Calculated properties

We ran PBE on monoclinic F8IrPt (C2, No. 5) and found that its mean atomic volume is 13.8 Å^3/atom.